Simulation summary

| Crystal | Symmetry | Case | Theory | Longest distance from B to its first shell of neighbours [Å] | Strain normal to the (010) plane [%] |
|---|---|---|---|---|---|
| BN | Fmm2 | +1.5% biaxial strain in the (010) plane | rev-vdW-DF2 | 1.472 | 0.108 |